Computed values

At the r²SCAN+rVV10 level, the reaction Ru(tmm)(CO)3 → C7H5O3Ru* + H* (by C-H scission; Ru(tmm)(CO)3 = tricarbonyl(trimethylenemethane)ruthenium) at a full inhibitor layer of methanethiol (bound by MeSH → CH3S* + ½ H2; 6.3 per nm²) on clean Ru(0001) (simulation cell cross-section 1.57 nm²) (remark: an unconfirmed saddle; the inhibitors move aside, over an unknown barrier) shows a q$_{B}$(reacting Ru, TS) from Bader charge analysis of 0.26 e, a q$_{B}$(reacting C, TS) from Bader charge analysis of -0.31 e and a q$_{B}$(reacting H, TS) from Bader charge analysis of -0.06 e.